Calculated properties

We ran AM05 on ordered Pt₃Al₀.₅In₀.₅ (#123) (P4/mmm ordering, 33% unlike pairs) (remark: doubtful: it includes the strain energy of another functional's geometry) and found that its ΔE relative to the Fm3̄m configuration is -22.38 meV per atom.
When Ag₂B (#194) is calculated with MACE-MPA-0 (machine-learned potential), the lowest zone-centre optic mode frequency (negative when imaginary) is 38.50 cm-1.
We ran PBEsol+DMFT on ordered VMo₀.₅W₀.₅S₄ (#25) and found that its largest paramagnetic-state d-shell local moment at long times is 0.292 Bohr magnetons, its largest instantaneous d-shell magnetic moment is 1.798 Bohr magnetons and its quasiparticle mass enhancement is 1.227.
When BaMgAg (#129) is calculated with PBEsol, the lowest zone-centre optic mode frequency (negative when imaginary) is 52.65 cm-1.